Calculated properties

HSE06-D3(BJ)//r2SCAN+rVV10 with a CCSD(T) cluster correction run on NH₂-terminated α-cristobalite SiO₂(101) at 4.9 NH₂ nm⁻², etch step (*O)3Si(NH2) + HF(g) + H2O(g) → (*O)3SiF + H2O(g) + NH3(g) (HF replacing NH2, with H2O as the proton's relay), A_cell = 1.63 nm² (remark: r2SCAN+rVV10 missed its lab check on barriers; the surface is metastable, as it has a lower form) finished: E(TS) − E(adsorbed reactants) = 0.92 eV, ETS (relative to separated reactants) = -0.24 eV, ΔE‡_rev (adsorbed products → TS) = 1.27 eV, overall reaction barrier, taken as the greatest climb from any state to a later one on the energy profile including desorption = 0.92 eV